Calculated properties

compound & space group & method & bulk modulus [GPa] \\
\hline
orthorhombic La$_4$O$_4$S$_2$Se & Amm2, No. 38 & r2SCAN+rVV10 & 87 \\
tetragonal FeNiSi$_4$ & P4/mmm, No. 123 & r2SCAN meta-GGA & 187 \\
rhombohedral Cu$_{28}$Ga$_{11}$Zn$_{12}$ & R3m, No. 160 & r2SCAN meta-GGA & 128 \\
Ti2TaMoC4 & I-4m2 & r2SCAN meta-GGA & 307 \\
rhombohedral Bi$_4$FeGa$_3$O$_{12}$ & R3c, No. 161 & r2SCAN+U & 115 \\
tetragonal AlOsReSi$_2$ & I4mm, No. 107 & r2SCAN meta-GGA & 247 \\
Y4PtTe5 & C2/m & r2SCAN+rVV10 & 38 \\
monoclinic Ga$_3$O$_{10}$Sc$_3$Zn & P2/m, No. 10 & r2SCAN meta-GGA & 189 \\
monoclinic Cr$_2$O$_6$Pd & P2/m, No. 10 & r2SCAN meta-GGA & 227 \\
L12 Au$_3$Li & - & r2SCAN meta-GGA & 114 \\
orthorhombic FeSiW & Ama2, No. 40 & r2SCAN meta-GGA & 276 \\
orthorhombic BCoFe$_2$ & Pnma, No. 62 & r2SCAN meta-GGA & 207 \\
rhombohedral DyO$_4$Pa & R$\bar{3}$m, No. 166 & r2SCAN meta-GGA & 205 \\
orthorhombic AlBMg$_2$O$_5$ & Pbam, No. 55 & r2SCAN meta-GGA & 182 \\
cubic AlLu$_2$Ru & Fm$\bar{3}$m, No. 225 & r2SCAN meta-GGA & 106 \\
orthorhombic Nb$_3$S$_6$Ti & Pmma, No. 51 & r2SCAN+rVV10 & 99 \\
triclinic CdCu$_2$S$_4$Si & P$\bar{1}$, No. 2 & r2SCAN+rVV10 & 44 \\
orthorhombic AlFeZr & Imma, No. 74 & r2SCAN meta-GGA & 119 \\
cubic MnNi$_7$O$_8$ & Fm$\bar{3}$m, No. 225 & r2SCAN+U & 205 \\
monoclinic Cs$_8$I$_8$O$_{48}$Sn$_7$Te & C2, No. 5 & r2SCAN meta-GGA & 49 \\
PrMo6Se8 & R-3 & r2SCAN meta-GGA & 76 \\
monoclinic Ca$_2$N$_4$SbSc & P2/c, No. 13 & r2SCAN+rVV10 & 160 \\
orthorhombic Be$_4$CdPo$_3$Te$_2$ & Imm2, No. 44 & r2SCAN meta-GGA & 49 \\
Al2TiO5 & Pnma & r2SCAN meta-GGA & 207 \\